A surface Hf atom (bonded to 6 O and H; 0.9 Å below the adsorbate-free surface's top heavy atom; one of 2 alike) beside intact adsorbed trisilylamine on bare monoclinic HfO2(-111) (coverage 0.76 per nm²) was studied in r²SCAN ΔSCF on r²SCAN+rVV10 geometries (remark: its lab check passed, but had no case like this; at best metastable, as a reacted form is lower; less sure for a transition metal in a compound), where its ΔEB(Hf 4f7/2) relative to the substrate line equals 0.06 eV, its initial-state part of BE(Hf 4f7/2) − BE(substrate Hf 4f7/2) equals 0.07 eV and its final-state (screening) contribution to the Hf 4f7/2 binding energy shift from the substrate line equals -0.01 eV.

Within ωB97M-V/C-PCM//B3LYP-D4, the aqueous oxidation of the Si-Si bond of Si(SiH3)F2-SiH3 (a cluster model of silicon) by HO2⁻ (4 further explicit waters, etchant at 1 mol/L, multistep oxidation) (remark: this method missed its lab check; the change with temperature is unreliable; a deeper minimum may come first, from which it would be higher) is found to have a log10 of the reaction rate per bond in 1/s from the Eyring equation at 80 °C with 1 M etchant of 7.6.

The Zr–O complex (Zr_La–Oᵢ) in hexagonal lanthanum oxide (charge 0, spin 1/2, about Cs symmetry, nucleus: La with 7 O at 2.28 to 2.78 Å, 5.51 Å from the atom with the most spin) was studied in r²SCAN on HSE06 geometries (remark: this charge is never the stable one), where its ∫(ρ↑ − ρ↓) dV over the atom's Voronoi cell equals 0.001 electrons.

The band of the torsion of CH3 bonded to Si (mixed with the rock of CH3 bonded to Si; one mode per cell) at the reacting site after the step SiMe3(NMe2) → SiMe3* + NMe2* on clean (010) surface of the β polymorph of Ga₂O₃ (cell area 1.4 nm²) was studied in r²SCAN+rVV10 (remark: not checked against measurements; the product may have lower forms; less sure, as it couples to atoms that were held), where its absolute IR intensity A per cell (E-field perpendicular to the surface) equals 0.7 km/mol.